Computed values

## Ba3Ga(BO3)3 (R-3), at 300 K
r²SCAN results
cutoff frequency for 50% of the phonon heat transport: 51 1/cm
cutoff frequency for 90% of the phonon heat transport: 107 1/cm

## FeCa2N2 (#12), at 600 K
r²SCAN results
cutoff frequency for 50% of the phonon heat transport: 79 1/cm
cutoff frequency for 90% of the phonon heat transport: 185 1/cm

## VZn2BiO6 (#2), at 300 K
r²SCAN results
cutoff frequency for 50% of the phonon heat transport: 43 1/cm
cutoff frequency for 90% of the phonon heat transport: 201 1/cm

## BaSrS2 (P4/nmm), at 600 K
r²SCAN+rVV10 results
cutoff frequency for 50% of the phonon heat transport: 46 1/cm
cutoff frequency for 90% of the phonon heat transport: 108 1/cm

## CdCu2GeTe2Se2 (#5), at 300 K
r²SCAN+rVV10 results
cutoff frequency for 50% of the phonon heat transport: 27 1/cm
cutoff frequency for 90% of the phonon heat transport: 73 1/cm

## SrNi2O4 (P21/m), at 600 K
r²SCAN+U results
cutoff frequency for 50% of the phonon heat transport: 82 1/cm
cutoff frequency for 90% of the phonon heat transport: 277 1/cm

## Gd2BaS4 (#62), at 600 K
r²SCAN+rVV10 results
cutoff frequency for 50% of the phonon heat transport: 42 1/cm
cutoff frequency for 90% of the phonon heat transport: 102 1/cm

## triclinic perovskite NiBiO3, at 600 K
r²SCAN+U results
cutoff frequency for 50% of the phonon heat transport: 42 1/cm
cutoff frequency for 90% of the phonon heat transport: 198 1/cm

## Ga3CsS5 (#14), at 600 K
r²SCAN+rVV10 results
cutoff frequency for 50% of the phonon heat transport: 27 1/cm
cutoff frequency for 90% of the phonon heat transport: 144 1/cm

## VWSe2S2 (P-6m2), at 600 K
r²SCAN+rVV10 results
cutoff frequency for 50% of the phonon heat transport: 91 1/cm
cutoff frequency for 90% of the phonon heat transport: 138 1/cm

## B2 NiAl (Pm-3m), at 300 K
r²SCAN results
cutoff frequency for 50% of the phonon heat transport: 105 1/cm
cutoff frequency for 90% of the phonon heat transport: 168 1/cm

## MoLi6N4 (#137), at 300 K
r²SCAN results
cutoff frequency for 50% of the phonon heat transport: 83 1/cm
cutoff frequency for 90% of the phonon heat transport: 293 1/cm

## NiCu2SiO5 (#12), at 300 K
r²SCAN+U results
cutoff frequency for 50% of the phonon heat transport: 61 1/cm
cutoff frequency for 90% of the phonon heat transport: 162 1/cm

## Ca2NI (#194), at 300 K
r²SCAN results
cutoff frequency for 50% of the phonon heat transport: 63 1/cm
cutoff frequency for 90% of the phonon heat transport: 193 1/cm

## ZnBa3Sb2O9 (#164), at 600 K
r²SCAN results
cutoff frequency for 50% of the phonon heat transport: 59 1/cm
cutoff frequency for 90% of the phonon heat transport: 220 1/cm

## MoK2O2S2 (#15), at 300 K
r²SCAN+rVV10 results
cutoff frequency for 50% of the phonon heat transport: 41 1/cm
cutoff frequency for 90% of the phonon heat transport: 110 1/cm

## Ir2ZnSe4 (#227), at 600 K
r²SCAN results
cutoff frequency for 50% of the phonon heat transport: 46 1/cm
cutoff frequency for 90% of the phonon heat transport: 90 1/cm

## La2Se3 (#11), at 300 K
r²SCAN+rVV10 results
cutoff frequency for 50% of the phonon heat transport: 45 1/cm
cutoff frequency for 90% of the phonon heat transport: 122 1/cm

## PdAs2F12 (#2), at 300 K
r²SCAN+rVV10 results
cutoff frequency for 50% of the phonon heat transport: 41 1/cm
cutoff frequency for 90% of the phonon heat transport: 169 1/cm

## IrSc2O6 (#136), at 300 K
r²SCAN results
cutoff frequency for 50% of the phonon heat transport: 73 1/cm
cutoff frequency for 90% of the phonon heat transport: 155 1/cm

## La2OC2N4 (#15), at 600 K
r²SCAN results
cutoff frequency for 50% of the phonon heat transport: 52 1/cm
cutoff frequency for 90% of the phonon heat transport: 131 1/cm

## Ba3SeF3 (#148), at 300 K
r²SCAN+rVV10 results
cutoff frequency for 50% of the phonon heat transport: 29 1/cm
cutoff frequency for 90% of the phonon heat transport: 67 1/cm

## OsO3F2 (P21/c), at 300 K
r²SCAN+rVV10 results
cutoff frequency for 50% of the phonon heat transport: 36 1/cm
cutoff frequency for 90% of the phonon heat transport: 122 1/cm

## CoCa6N5 (#193), at 600 K
r²SCAN results
cutoff frequency for 50% of the phonon heat transport: 80 1/cm
cutoff frequency for 90% of the phonon heat transport: 217 1/cm